Q: What does DFT (r2SCAN) give for a Zn atom (neighbours O at 1.95, 1.95, 2.01 and 2.01 Å; nearest metal Zn at 2.96 Å; 4.18 Å from the defect) at interstitial H (charge 0; as H on metal; nearest metals Zn at 1.8 Å, Ga at 3.1 Å, Zn at 3.2 Å, In at 3.2 Å and In at 3.3 Å) in low-density a-InGaZnO₄ (ρ = 5.24 g/cm³) (remark: a learned potential made the glass; the isotropic part lacks core polarization; this form is never the stable one in HSE06)?
A: The zinc-67 isotropic hyperfine constant is 2.9 MHz, the principal ⁶⁷Zn HFCC (smallest in magnitude) is 1.0 MHz, the principal value of A(⁶⁷Zn) with the second-largest magnitude is 1.2 MHz and the ⁶⁷Zn hyperfine tensor eigenvalue of greatest magnitude is 6.6 MHz.